First-principles data

Ni2AuCu (space group Cmmm) by GGA-PBEsol (remark: doubtful) -> mean carrier speed at the Fermi energy 2.440 10⁵ m/s
AuInPd₂ (space group P4mm, no. 99) by GGA-PBEsol (remark: doubtful) -> mean carrier speed at the Fermi energy 7.347 10⁵ m/s
anti-CdI2-type CTa₂ by r²SCAN (remark: doubtful) -> mean carrier speed at the Fermi energy 4.579 10⁵ m/s
Ba₂NaSr (space group F-43m, no. 216), at the lattice parameters of Ba₂SrCa by HISS+SOC (remark: doubtful) -> mean carrier speed at the Fermi energy 3.234 10⁵ m/s
AsCu₃ (space group Pm-3m, no. 221), under 3 GPa by SCAN (remark: doubtful) -> mean carrier speed at the Fermi energy 9.888 10⁵ m/s
InTi₃ (space group Pm-3m, no. 221) by LDA (remark: doubtful) -> mean carrier speed at the Fermi energy 1.946 10⁵ m/s
FePdPt₂ (space group P4/mmm, no. 123), -1.5% strain applied along the [110] axis by r²SCAN (remark: doubtful) -> mean carrier speed at the Fermi energy 3.940 10⁵ m/s, spin polarization near the Fermi level -45.91 %
SiTi₃ (space group Pm-3m, no. 221) by AM05 (remark: doubtful) -> mean carrier speed at the Fermi energy 2.156 10⁵ m/s